With ωB97M-V/SMD//B3LYP-D4, we obtain for OH⁻ attack on a GaF₂(H₂O)-NHGa(OH)₂(H₂O) cluster representing GaN with Ga–N bond rupture in aqueous medium (3 extra explicit H2O, [etchant] = 1 M, hydrolysis pathway) (remark: this method missed its lab check; the metal has fewer neighbors than in many solids, so may react far more easily than its film; the metal may hold too few waters; ωB97M-V's barriers on metals are below measured ones; forms with a further bridge, which can be much lower, were left out) a gas-phase ΔEel part of the activation Gibbs energy at 25 °C of 34.9 kJ mol⁻¹, a contribution of implicit solvation to the free energy of activation at 25 °C of 23.5 kJ mol⁻¹, a vibrational zero-point term in the activation Gibbs energy at T = 25 °C of -5.0 kJ mol⁻¹, a thermal enthalpy part of the Gibbs energy barrier at 25 °C of -0.6 kJ mol⁻¹ and a −TΔ‡S (25 °C) of -0.2 kJ mol⁻¹. With HSE06 (relaxed in HSE06), we obtain for an O vacancy in amorphous In-Ga-Zn oxide (In:Ga:Zn = 1:1:4) (156-atom sample no. 4, Fermi level at the conduction band minimum, against ½O2) (remark: a learned potential made the glass; not checked against measurements) a defect formation energy at the lowest-energy site, q = +2 of 2.51 eV. With ωB97M-V/SMD//B3LYP-D4, we obtain for the breaking of the Sc-N bond in a cluster model of ScN, ScF₂(H₂O)-NHSc(OH)₂(H₂O), on reaction with H₃PO₄ in the aqueous phase (3 additional explicit waters, etchant concentration 1 mol/L, via initial coordination of the entering group to the metal) (remark: this method missed its lab check; the metal has fewer neighbors than in many solids, so may react far more easily than its film; the metal may hold too few waters; ωB97M-V's barriers on metals are below measured ones; forms with a further bridge, which can be much lower, were left out) a gas-phase ΔEel part of the activation Gibbs energy at 25 °C of -65.5 kJ mol⁻¹, a contribution of implicit solvation to the free energy of activation at 25 °C of 131.5 kJ mol⁻¹, a vibrational zero-point term in the activation Gibbs energy at T = 25 °C of -6.7 kJ mol⁻¹, a thermal enthalpy part of the Gibbs energy barrier at 25 °C of -1.5 kJ mol⁻¹ and a −TΔ‡S (25 °C) of 3.2 kJ mol⁻¹. With r²SCAN+rVV10, we obtain for the etch step SF6(g) → F (on 2 Au) + SF5 (on 2 Au), where the SF5 is held only through its F, with no bond from its S to the surface (SF6 breaking its S-F bond) on bare Au(111) (1.16 nm² cell) (remark: the saddle covers only a later part of the step; the saddle may be that of another motion) a ZPVE correction to the activation barrier from the adsorbed state of -0.17 eV and a zero-point vibrational energy correction to the TS energy, with separated reactants as the zero of energy of -0.17 eV. Calculations on an isolated In adatom on F-terminated TiN(111) (a full F monolayer in place of the next N layer) with r²SCAN+rVV10 (remark: an idealized termination) yield an adatom–F bond length (shortest) at the most stable site of 2.46 Å, an adatom z coordinate at its ground-state site, with the clean surface's topmost atom at z = 0 of 1.97 Å, a Bader charge in the most favourable adsorption site of 0.88 e and an absolute Hirshfeld spin moment of the adatom at its most stable site of 0.00 μB. Calculations on gaseous SbH2(OtBu) (name: (tert-butoxo)dihydridoantimony) with r²SCAN-D4//ωB97X-D3(BJ) (remark: not checked against measurements) yield a vertical ionization energy of 9.01 eV, an EA_ad of 0.26 eV and an anion vertical detachment energy of 1.63 eV. With TASK on r²SCAN geometries, we obtain for tungsten-doped Zn₂SnO₄ (P₄₁₂₂) with W substituting on 6.25% of Sn sites (7.7×10²⁰ cm⁻³) (neutral dopants on a regular lattice, r2SCAN cell of the dopant-free crystal, SOC off) (remark: not checked against measurements; dopant states pin the Fermi level, so the carrier count is an estimate) a shift ΔE of the lowest CBM-derived majority-spin level upon doping of -0.019 eV, a spectral weight of the lowest CBM-derived majority-spin level of 28 %, a shift ΔE of the second-lowest CBM-derived majority-spin level upon doping of 0.054 eV and a spectral weight of the second-lowest CBM-derived level (majority spin) of 70 %. With HSE06-D3(BJ), we obtain for the band of the Si-O stretch of OH bonded to Si (mixed with the motion of the slab's own bonds; the higher in wavenumber of 2 such; one mode per cell) at the reacting site before the step O-HfCl3* + H2O2 → O-HfCl2(OOH)* + HCl (earlier: HfCl4 binds at O-H and loses Cl as HCl) on α-cristobalite SiO2(101) with 4.9 single silanols per nm² (1.6 nm² cell) an average bond length for the stretching mode of 1.610 Å. Calculations on H2O2 adsorbed on hydroxylated bixbyite In2O3(111), with 3.4 bridging OH per nm² (coverage 0.56 per nm², intact) with rev-vdW-DF2//r²SCAN+rVV10 (remark: not checked against measurements) yield an adsorption energy (negative if bound) of -1.32 eV. Calculations on an O atom (bonded to 4 Ga; to 3 Ga without the defect; 2.78 Å from the defect) at an O vacancy (charge +2; the missing O was bonded to 3 Ga; nearest metals Ga at 1.9 Å, Ga at 2.2 Å, Ga at 2.9 Å, Ga at 3.0 Å and Ga at 3.2 Å) in Ga₂O₃ in the amorphous state with HSE06 on r²SCAN geometries (remark: such values missed their lab check; a learned potential made the glass; includes a lasting rearrangement of the glass) yield a ¹⁷O quadrupolar coupling constant C_Q of 3.81 MHz. With PBEsol ΔSCF on r²SCAN+rVV10 geometries, we obtain for a C atom (bonded to 3 H and N; C-N 1.45 Å; one of 4 alike) of intact adsorbed Hf(NMe2)4 on hydroxylated wurtzite ZnO(0001) surface with 5.6 OH per nm² in bridge sites (areal coverage of 0.92 per square nanometer) (remark: not checked against measurements; the slab has an unscreened polarization field; a bond of the surface opens) a core-level shift of C 1s, referenced to C bonded to 3 H and N in isolated Hf(NMe2)4, mean of 8 such atoms of -2.55 eV. Calculations on the Li_{Mo} defect in 2H-MoSe₂ with DD-RSH-CAM yield a shortest Li–Se bond length, q = 0 of 2.54 Å, a displacement of Li from the lattice site in charge state 0 of 0.15 Å, a shortest Li–Se bond length, q = -1 of 2.56 Å, a displacement of Li from the lattice site in charge state -1 of 0.07 Å, a shortest Li–Se bond length, q = -2 of 2.56 Å and a displacement of Li from the lattice site in charge state -2 of 0.05 Å.